Computed values

rutile tin(IV) oxide [P42/mnm], mercury on the tin site, charge +1, spin 1/2, about C2h symmetry, nucleus: Sn with 6 O at 2.04 to 2.13 Å, 3.88 Å from the atom with the most spin, mean of 2 alike by DD-PBE0 on HSE06 geometries (remark: the isotropic part lacks core polarization) -> ¹¹⁹Sn isotropic hyperfine parameter 27.2 MHz, axial component b of the tin-119 hyperfine tensor (A∥ = A_iso + 2b) -0.62 MHz